Crystal	System	Method	Remark	Zn 2p3/2 binding energy (referenced to the vacuum level of the adsorbate-free surface, calibrated to one measured line) [eV]
pristine (10-10)-oriented slab of wurtzite-phase ZnO	surface Zn atom (bonded to 3 O, and to S of the adsorbate; level with the adsorbate-free surface's top heavy atom) beside intact adsorbed EtSH, surface coverage 0.75 nm⁻²	PBEsol ΔSCF on r²SCAN+rVV10 geometries	its lab check passed, but had no case like this; its calibration, in a metal, may not carry over; at best metastable, as a reacted form is lower	1026.39